Sr2CdNpO6 in P21/c by r²SCAN+U => total magnetic moment per atom 0.00 μB/atom
Zr5RuRh2 in Pbam by DFT (r2SCAN) => mean atomic volume 18.7 A^3/atom
NaAgHgCl4 in Imma by r²SCAN+rVV10 => Ag 4d orbital occupancy per atom 9.9, band center ε_4d − E_VBM of occupied Ag states -1.86 eV, Hg 5d orbital occupancy per atom 10, band center ε_5d − E_VBM of occupied Hg states -6.11 eV, Cl 3p orbital occupancy per atom 5.6, band center ε_3p − E_VBM of occupied Cl states -2.62 eV
La3Al4Ge4 in C2/m by DFT (r2SCAN) => La 5d orbital occupancy per atom 2.3, centre of gravity of the occupied La 5d states with respect to the Fermi energy -2.22 eV, La 4f orbital occupancy per atom 0.2, centre of gravity of the occupied La 4f states with respect to the Fermi energy -1.66 eV, Al 3p orbital occupancy per atom 1.9, centre of gravity of the occupied Al 3p states with respect to the Fermi energy -3.69 eV